Relaxed structures from a DFT study of the ligand transfer F* + Al(CH3)3 → CH3* + AlF(CH3)2, which hands CH3 to a top Al atom (originally bonded to 5 F; already with 2 CH3 in place of as many F) on α-AlF3(01-12) at its fivefold site

They can include metastable forms and reference structures, such as a clean host or a free molecule. Learned potentials proposed many of the starting structures, and made any amorphous part.

A slab (Al49C5F142H15), relaxed in r2SCAN+rVV10 with the first 56 atoms held:
211
Lattice="13.872 0 0 0.5614 13.8607 0 0 0 27.5" pbc="T T F"
F 6.68 0.451 6
F 13.616 0.451 6.001
F 3.353 3.916 6
F 10.285 3.914 6.001
F 6.958 7.379 6.001
F 13.898 7.383 6
F 3.633 10.847 6
F 10.57 10.849 6
F 1.965 0.369 7.363
F 8.901 0.369 7.363
F 3.991 1.794 7.396
F 10.927 1.794 7.397
F 5.574 3.834 7.363
F 12.509 3.834 7.362
F 0.663 5.26 7.395
F 7.6 5.259 7.396
F 2.246 7.3 7.363
F 9.181 7.299 7.362
F 4.272 8.725 7.396
F 11.207 8.725 7.395
F 5.854 10.765 7.363
F 12.791 10.765 7.363
F 0.944 12.19 7.396
F 7.88 12.19 7.396
Al 0.153 0.141 7.579
Al 7.089 0.141 7.579
Al 3.762 3.606 7.579
Al 10.697 3.606 7.58
Al 0.434 7.072 7.579
Al 7.37 7.071 7.579
Al 4.042 10.536 7.579
Al 10.978 10.537 7.579
Al 3.605 0.18 7.966
Al 10.541 0.18 7.967
Al 0.277 3.646 7.966
Al 7.214 3.645 7.967
Al 3.886 7.111 7.966
Al 10.822 7.111 7.965
Al 0.559 10.576 7.966
Al 7.494 10.576 7.966
F 6.93 1.913 8.076
F 13.866 1.913 8.076
F 2.002 3.298 8.083
F 8.938 3.297 8.086
F 3.603 5.378 8.076
F 10.539 5.378 8.075
F 5.611 6.763 8.085
F 12.546 6.763 8.082
F 7.211 8.843 8.075
F 14.147 8.843 8.077
F 2.283 10.227 8.084
F 9.219 10.228 8.083
F 3.883 12.308 8.076
F 10.819 12.308 8.077
F 5.891 13.693 8.084
F 12.827 13.693 8.084
F 4.159 3.338 9.418
F 0.814 6.795 9.419
F 11.357 10.221 9.39
F 4.412 10.283 9.427
F 1.127 13.729 9.424
F 7.994 13.758 9.45
F 11.059 3.377 9.491
F 7.719 6.824 9.459
F 3.339 0.611 9.633
F 10.236 0.626 9.605
F 6.924 4.066 9.622
F 13.802 4.101 9.586
F 3.571 7.544 9.612
F 10.503 7.492 9.618
F 7.153 11.005 9.608
F 14.111 11.001 9.612
F 11.497 12.369 10.695
F 12.437 0.613 10.802
F 2.144 4.08 10.8
F 9.322 10.995 10.832
F 0.698 2.013 10.856
F 7.601 2.022 10.913
F 4.266 5.492 10.888
F 5.719 7.542 10.925
F 12.67 7.511 10.854
F 0.926 8.939 10.896
F 7.853 8.953 10.901
F 2.395 11 10.861
F 4.549 12.439 10.912
F 5.479 0.626 11.039
F 9.086 4.058 10.997
F 11.213 5.462 11.016
Al 0.269 0.273 11.145
Al 3.889 3.755 11.123
Al 0.536 7.202 11.128
Al 4.144 10.691 11.14
Al 11.082 10.684 11.087
Al 7.251 0.279 11.199
Al 0.428 3.743 11.244
Al 7.475 7.222 11.217
Al 10.731 0.215 11.323
Al 10.834 3.712 11.283
Al 4.007 7.231 11.344
Al 0.678 10.679 11.341
Al 7.615 10.685 11.335
Al 3.745 0.3 11.388
Al 7.358 3.756 11.35
Al 10.943 7.218 11.352
F 10.473 1.99 11.645
F 3.479 2.071 11.626
F 5.589 3.44 11.624
F 12.597 3.389 11.63
F 7.082 5.506 11.621
F 14.061 5.485 11.611
F 2.253 6.89 11.594
F 9.198 6.895 11.63
F 3.746 8.992 11.617
F 10.695 8.993 11.566
F 5.851 10.375 11.613
F 12.801 10.358 11.597
F 7.371 12.449 11.622
F 14.327 12.443 11.62
F 2.548 13.846 11.642
F 9.517 13.779 11.576
F 10.757 11.178 12.812
F 13.828 0.77 12.931
F 0.977 3.476 12.94
F 3.542 4.216 12.889
F 14.088 7.582 12.894
F 3.808 11.178 12.873
F 11.751 13.604 12.88
F 7.122 0.771 13.003
F 11.386 7.074 13.047
F 7.172 7.659 12.959
F 1.097 10.362 13.045
F 7.991 10.398 13.037
F 4.067 0.062 13.146
F 7.706 3.462 13.073
F 10.618 4.068 13.072
F 4.335 6.935 13.066
H 11.818 1.667 14.017
H 10.062 1.942 14.187
F 12.789 4.222 14.228
F 8.097 12.548 14.239
F 7.775 5.621 14.31
F 9.294 7.771 14.313
F 12.956 11.094 14.289
F 1.235 12.535 14.287
F 2.313 7.519 14.367
F 4.47 9.109 14.382
F 11.531 9.159 14.366
Al 11.206 10.868 14.442
F 5.953 11.088 14.404
F 4.176 2.185 14.49
Al 3.944 3.915 14.538
F 5.688 4.11 14.508
Al 4.225 10.848 14.515
Al 0.33 0.38 14.588
F 2.056 0.678 14.585
Al 0.565 3.834 14.587
Al 0.579 7.387 14.565
Al 7.314 0.383 14.706
C 10.984 1.715 14.702
Al 7.587 7.388 14.708
Al 7.494 3.922 14.824
F 0.873 5.588 14.808
Al 0.809 10.834 14.85
Al 7.755 10.842 14.843
Al 10.999 4.064 14.913
F 10.603 5.776 14.937
Al 4.097 7.372 14.871
Al 11.006 7.486 14.852
Al 3.847 0.41 14.986
F 9.566 10.54 15.002
F 7.196 2.143 15.136
F 0.195 2.189 15.097
F 2.256 3.608 15.149
F 5.841 7.059 15.054
F 12.834 7.075 15.119
F 0.499 9.032 15.13
F 7.353 9.11 15.116
F 2.601 10.523 15.102
F 5.653 0.138 15.168
F 9.209 3.731 15.204
F 3.783 5.537 15.153
F 4.094 12.484 15.178
F 11.173 12.358 15.342
F 12.883 0.02 15.602
F 8.782 0.295 15.614
H 11.2 2.327 15.587
Al 10.778 0.176 15.895
F 7.934 6.959 16.415
F 3.709 7.784 16.441
F 0.486 11.269 16.424
F 7.529 11.39 16.407
F 7.173 4.415 16.505
F 10.787 7.904 16.453
F 3.61 0.846 16.578
C 11.784 4.038 16.745
H 12.662 3.385 16.868
H 12.09 5.046 17.046
H 11.088 3.704 17.519
Al 7.497 5.776 17.711
C 10.871 0.202 17.818
H 4.956 6.303 17.779
H 11.3 1.132 18.2
H 10.004 5.749 18.193
H 12.074 13.253 18.178
H 9.894 0.077 18.292
C 5.774 6.173 18.49
C 9.109 5.391 18.705
H 9.245 4.327 18.916
H 5.811 7.093 19.082
H 5.487 5.375 19.183
H 9.077 5.898 19.675
